Simulation summary

Within r²SCAN, an ordered alloy with B substituting for 1 of 8 Ga atoms in Ga1 N1 in No. 186 (wurtzite, charge-neutral Ga7BN8 supercell, space group P3m1, uniaxial tension along [0001], other stress components relaxed) is found to have a minimum B–N distance at maximum stress among atoms that are neighbors in the unstrained crystal of 1.64 Å, a largest separation of initially neighbouring boron and nitrogen atoms at the highest stress reached of 1.89 Å, a minimum Ga–N distance at maximum stress among atoms that are neighbors in the unstrained crystal of 1.92 Å and a largest separation of initially neighbouring gallium and nitrogen atoms at the highest stress reached of 2.12 Å.